Formula; Symmetry; Method; Result
Zn₄Ni₅W; #123; DFT (r2SCAN); "average QTAIM charge of W 0.50 e; average QTAIM charge of Ni -0.28 e; average QTAIM charge of Zn 0.22 e"
PtNi₂Sb; #123; DFT (r2SCAN); worst-axis ρ0λ 36.7 ×10⁻¹⁶ Ω m²